Calculated properties

When a neutral Ni_Ga center in La₂Ni₂Ga (space group Cmmm, no. 65) (30-atom supercell) is calculated with HSE, the average DOS within approximately ±0.4 eV of the Fermi level is 0.558 states/eV per atom.

When 1T-VS2 (space group P-3m1) is calculated with r²SCAN, the average DOS within approximately ±0.4 eV of the Fermi level is 0.547 states/eV per atom, the spin polarization around the Fermi energy is 69.11 % and the maximum atom-resolved spin moment is 1.090 μB.

We ran optB88-vdW on a S_Se center in CaLaSe₂ (space group I4₁/amd, no. 141) (1 out of 16) and found that its average DOS within approximately ±0.4 eV of the Fermi level is 0.343 states/eV per atom.

We ran HSE on a neutral Vac_P center (site 2 of 4) in Cu₄BiP₁₀ (space group R3m, no. 160) (30-atom supercell) and found that its average DOS within approximately ±0.4 eV of the Fermi level is 0.181 states/eV per atom.

We ran rev-vdW-DF2 on a Pb_Si center (next to 4 Mn and 1 Si) in MnFeSi₄ (space group P4/mmm, no. 123) (1 out of 36) and found that its average DOS within approximately ±0.4 eV of the Fermi level is 0.514 states/eV per atom, its spin polarization around the Fermi energy is -8.64 % and its maximum atom-resolved spin moment is 0.692 μB.

When GdNi₂O₄ (space group I4₁/a, no. 88) is calculated with r²SCAN, the average DOS within approximately ±0.4 eV of the Fermi level is 0.387 states/eV per atom, the spin polarization around the Fermi energy is -53.99 % and the maximum atom-resolved spin moment is 6.749 μB.

When a Cd_Al center in NbRuAl₂ (space group P4/mmm, no. 123) (25% Cd doping) is calculated with GGA-PBEsol, the average DOS within approximately ±0.4 eV of the Fermi level is 0.689 states/eV per atom.

When Hf3NbN4 (space group R-3m) is calculated with r²SCAN (remark: doubtful), the average DOS within approximately ±0.4 eV of the Fermi level is 0.328 states/eV per atom.

We ran TM on a neutral Vac_N center (site 4 of 5) in Ta₃W₅C₃N₅ (space group Pm, no. 6) (32-atom supercell) and found that its average DOS within approximately ±0.4 eV of the Fermi level is 0.403 states/eV per atom.

When a neutral S vacancy (site 2 of 2) in Y4SiSeS2 (space group P2/m) (32-atom cell) is calculated with r2SCAN+SOC, the average DOS within approximately ±0.4 eV of the Fermi level is 0.337 states/eV per atom.

When 1T-PdTe₂ is calculated with LDA (VWN), the average DOS within approximately ±0.4 eV of the Fermi level is 0.500 states/eV per atom.

We ran HSEsol on a neutral Vac_Mg center (12-fold site) in Mg₆ZnIn₂ (space group P-62m, no. 189) (27-atom supercell) and found that its average DOS within approximately ±0.4 eV of the Fermi level is 0.357 states/eV per atom.

We ran GAM on CaMg₆Cu₆ (space group P6/mmm, no. 191) and found that its average DOS within approximately ±0.4 eV of the Fermi level is 0.414 states/eV per atom.

When a neutral Inᵢ center in ordered In₀.₅Ga₀.₅P₀.₂₅Sb₀.₇₅ (space group R-3m, no. 166) (32-atom supercell) is calculated with r2SCAN+SOC, the average DOS within approximately ±0.4 eV of the Fermi level is 0.390 states/eV per atom.

When an Al_Si center in V₃Mo₃Si₂ (space group R32, no. 155) (1 out of 8) is calculated with BEEF-vdW, the average DOS within approximately ±0.4 eV of the Fermi level is 0.600 states/eV per atom.

When ordered W₀.₅Mo₀.₅Al₅ (space group P312, no. 149) is calculated with optB88-vdW, the average DOS within approximately ±0.4 eV of the Fermi level is 0.192 states/eV per atom.

When a Ni_Cr center in HfCrAl₆ (space group P4/mmm, no. 123) (1 out of 4) is calculated with HSE, the average DOS within approximately ±0.4 eV of the Fermi level is 0.241 states/eV per atom, the spin polarization around the Fermi energy is -30.65 %, the M_tot per cell is 7.392 μB and the maximum atom-resolved spin moment is 3.459 μB.

We ran r2SCAN+rVV10+SOC on a neutral Nb_Ti center in TiTa₂Nb₅ (space group I4/mmm, no. 139) (32-atom supercell) and found that its average DOS within approximately ±0.4 eV of the Fermi level is 1.428 states/eV per atom.

When Pd3SeSTe4 (space group Cm) is calculated with HSE, the average DOS within approximately ±0.4 eV of the Fermi level is 0.352 states/eV per atom.

When WRhPtNi (space group I-4m2, no. 119) is calculated with r²SCAN, the average DOS within approximately ±0.4 eV of the Fermi level is 0.688 states/eV per atom.

When a Bi_Cu center in Ba₂CuO₃ (space group Immm, no. 71) (11.1% Bi doping) is calculated with r2SCAN+SOC (remark: doubtful: the cells may differ in a second way, such as a distortion that only some of them made, so their differences needn't come from the stated change), the average DOS within approximately ±0.4 eV of the Fermi level is 0.141 states/eV per atom.

When a Li_Fe center in NaFeH₃ (space group P6₃/mmc, no. 194) (1 out of 6) is calculated with r2SCAN+SOC, the average DOS within approximately ±0.4 eV of the Fermi level is 0.217 states/eV per atom, the M_tot per cell is 8.998 μB, the maximum atom-resolved spin moment is 3.293 μB and the highest atom-resolved orbital moment mL in absolute value is 0.271 μB.

We ran r²SCAN on a Br_O center in infinite-layer SrCuO₂ (space group P4/mmm, no. 123) (1 out of 16) and found that its average DOS within approximately ±0.4 eV of the Fermi level is 0.171 states/eV per atom.

We ran HISS on Au substituting for Zn (11-fold site) in LaPt4Zn6 (space group P-6m2) (1 in 18) and found that its average DOS within approximately ±0.4 eV of the Fermi level is 0.305 states/eV per atom.

We ran v2-sregTM on a neutral Mo-on-Cu antisite (next to 9 Al and 3 Mo) in NbMoCu2Al8 (space group P312) (36-atom cell) and found that its average DOS within approximately ±0.4 eV of the Fermi level is 0.532 states/eV per atom.

We ran r²SCAN on ordered Hf₀.₅Ti₁.₅CN (space group P4/mmm, no. 123) and found that its average DOS within approximately ±0.4 eV of the Fermi level is 0.303 states/eV per atom.

When a neutral Pd-on-Mg antisite in MgPd2As (space group Pnma) (32-atom cell) is calculated with GGA-PBEsol, the average DOS within approximately ±0.4 eV of the Fermi level is 0.371 states/eV per atom.

We ran HISS on Hf₄Zr₄CN₇ (space group Cm, no. 8) and found that its average DOS within approximately ±0.4 eV of the Fermi level is 0.243 states/eV per atom.

When Na2Ba6PN (space group P-3m1) is calculated with rSCAN, the average DOS within approximately ±0.4 eV of the Fermi level is 0.868 states/eV per atom.

We ran HSE on a P_Si center (site 4 of 5) in Si₅C₇ (space group Pmm2, no. 25) (1 out of 20) and found that its average DOS within approximately ±0.4 eV of the Fermi level is 0.092 states/eV per atom.

When a Co_Ru center in MgRuFeP₂ (space group I-4m2, no. 119) (1 out of 5) is calculated with HISS, the average DOS within approximately ±0.4 eV of the Fermi level is 0.300 states/eV per atom.

When a neutral Vac_O center (site 2 of 2) in Ca₃TaO₆ (space group R-3, no. 148) (40-atom supercell) is calculated with r²SCAN, the average DOS within approximately ±0.4 eV of the Fermi level is 0.723 states/eV per atom.